Calculated properties

[r2SCAN + T-matrix and Boltzmann transport] 3C-silicon carbide [F-43m], substitutional W on the Si site, q = +2, n_def = 1 × 10²⁰ cm⁻³, no scattering by free carriers (remark: this method missed its lab check on dopants that give free carriers): average phonon-defect scattering rate at 2 THz due to the mass difference only = 3.2 ns⁻¹, average phonon-defect scattering rate at 3 THz due to the mass difference only = 39 ns⁻¹, average phonon-defect scattering rate at 4 THz due to the mass difference only = 620 ns⁻¹, average phonon-defect scattering rate at 6 THz due to the mass difference only = 140 ns⁻¹, average phonon-defect scattering rate at 8 THz due to the mass difference only = 66 ns⁻¹, average phonon-defect scattering rate at 12 THz due to the mass difference only = 62 ns⁻¹